First-principles data

| Formula | Space group | Functional | Average energy of the polar longitudinal-optic modes [meV] |
|---|---|---|---|
| HfSe2 | R-3m, #166 | r2SCAN+rVV10 and r2SCAN | 23 |
| BaCa2SbAs | P4mm, #99 | r2SCAN+rVV10 and r2SCAN | 17 |
| CuHg2BS4 | I-4, #82 | DFT-r2SCAN | 20 |
| BaSrMgTeO6 | F-43m | DFT-r2SCAN | 55 |
| La(BF4)3 | P63/m, #176 | DFT-r2SCAN | 54 |
| SrCuScSe3 | P21/m, #11 | DFT-r2SCAN | 28 |
| ZnGa2Se2S2 | C2 | DFT-r2SCAN | 35 |
| TeO2 | C2, #5 | DFT-r2SCAN | 57 |
| Ba3CaF8 | I4/mmm, #139 | DFT-r2SCAN | 45 |
| ThSnI6 | P-31c, #163 | r2SCAN+rVV10 and r2SCAN | 17 |
| BaSnO2 | P21/c | DFT-r2SCAN | 39 |
| Sr2Mg2As3 | C2/m, #12 | r2SCAN+rVV10 and r2SCAN | 25 |